{"formula": "polar Pca2₁ phase of Hf0.5Zr0.5O2 with 12.5 cat.% Lu and 12.5 cat.% Nb", "case": "zero stress, single Hf12Zr12Lu4Nb4O64 SQS cell, homogeneous polarization switching with polar and spacer layers interchanged", "xc": "r2SCAN+rVV10", "remark": "another path to the same state is lower", "saddle-point volume per cation site [Å3]": 35.91, "computed bandgap (at the transition state) [eV]": 3.9}
{"formula": "Hf0.5Zr0.5O2 in the polar orthorhombic Pca2_1 structure with Y replacing 6.25% and Ge replacing 3.12% of the cations, charge-balanced by vacancies on 1.56% of the O sites", "case": "zero stress, single Zr15Hf14Y2GeO63 SQS cell, homogeneous polarization switching with polar and spacer layers interchanged", "xc": "r2SCAN+rVV10", "saddle-point volume per cation site [Å3]": 33.90, "computed bandgap (at the transition state) [eV]": 4.1}
{"formula": "antipolar orthorhombic (Pbca) ZrO2 with Sr on 3.12% of the cation sites and compensating vacancies on 1.56% of the O sites", "case": "stress-free, one quasi-random Zr31SrO63 cell", "xc": "r2SCAN+rVV10", "V per cation [Å3]": 33.94}
{"formula": "polar Pca2₁ Hf0.5Zr0.5O2 containing Gd on 12.5% of cation sites together with compensating O-site vacancies on 3.12% of O sites", "case": "zero external stress, single Hf14Zr14Gd4O62 SQS cell, lowest-lying free (unconstrained) switching path found, 32-f.u. cell", "xc": "r2SCAN+rVV10", "remark": "4f levels left out", "saddle-point volume per cation site [Å3]": 34.26, "computed bandgap (at the transition state) [eV]": 3.9}